* TiReS₃Se (P3m1, #156): r²SCAN+D3(BJ) (remark: without LO-TO splitting) top optical phonon 416 cm⁻¹
* LaIrAs₂ (R3̄m, #166): PET-MAD-S 1.6 (machine-learned potential) lowest optical phonon at the zone centre (negative if imaginary) 82.64 cm⁻¹
* Sn₄Se₂STe (Cmmm, #65): PBEsol energy of formation -0.41 eV per atom
* MoZr₂TiN₄ (Pmm2, #25): HSE06 (remark: doubtful: it includes the strain energy of another functional's geometry) energy of formation -1.38 eV per atom
* VNiIrPt (Pmmm): PET-OMat-S (machine-learned potential) lowest optical phonon at the zone centre (negative if imaginary) 78.61 cm⁻¹
* RbFeF₆ (R3̄m, #166): PBEsol net moment 0.38 μB per atom
* In2AlGaTe4 (I-42m): HSE06 computed smallest direct gap 0.288 eV
* ordered Al₀.₅Ga₀.₅Co (Fm3̄m, #225): r2SCAN density 7.840 g/cm³, mean distance to the nearest neighbour 2.453 Å, lattice constant a 5.665 Å, mean distance from the Al site to its 8 nearest neighbours 2.453 Å
* Zr₂Fe₂Sn (Cmmm, #65): PBEsol+SOC density of states within about 0.2 eV of the Fermi level 0.958 states/eV per atom, largest spin moment on one atom 0.927 μB, largest orbital moment on one atom, in size 0.032 μB
* rhombohedral KNbO₃, shear strain of +3% between the [112̄0] and [11̄00] directions: r2SCAN computed band gap 2.61 eV
* TaVCu₆Zn₄ (I4/mmm, #139): r2SCAN energy of formation -0.04 eV per atom
* Na2SnCl6 (P-31m): LDA (remark: doubtful: it includes the strain energy of another functional's geometry) energy of formation -1.47 eV per atom
* InHgBi₂P₂ (Pm, #6): r2SCAN mean distance from the P site to its 6 nearest neighbours 2.823 Å
* Nb₃N (R3̄c, #167): HISS volume 14.6 Å³ per atom
* Zn₃InSnSe₂ (R3̄m, #166): PBEsol density of states within about 0.2 eV of the Fermi level 0.208 states/eV per atom, shear modulus (Hill average) 25.11 GPa, Young's modulus (Hill average) 66.20 GPa, elastic constant C11 87.19 GPa, elastic constant C12 40.63 GPa, elastic constant C13 35.71 GPa
* WTi₄C₅ (I4/m, #87): PBEsol+DMFT largest lasting moment of a d shell in the paramagnet 0.054 μB, largest instantaneous moment of a d shell 1.498 μB, mass enhancement of the quasiparticles 1.044